DFT results

According to r2SCAN, the Ag1 Ba6 Pd1 (10-11) surface [P-31c] (Ba-terminated, with Ba and Ba beneath) has a work function of 2.27 eV.

At the r2SCAN level, the B4 Co4 Y1 (001) surface [P42/nmc] (terminated by 2 Co, with 2 B beneath) shows a work function of 4.68 eV.

According to r2SCAN, the (101) surface of ZrFe5P3 [Pnma] (ending in P over Fe and ZrP) has a work function of 4.12 eV.

At the r2SCAN level, the manganese mononitride (001) surface [Pmmn] (Mn-terminated, with N beneath) shows a work function of 3.96 eV.